{"formula": "NaGaAs", "sg": "C2/m", "case": "+1.12% shear strain between [001] and [010]", "xc": "HSE06", "mean distance to the nearest neighbour [Å]": 2.661, "shortest distance from Ga to its first shell of neighbours [Å]": 2.516, "longest distance from Ga to its first shell of neighbours [Å]": 2.612}
{"formula": "Y3AgAuIn", "sg": "#139", "xc": "PBEsol", "bulk modulus [GPa]": 78}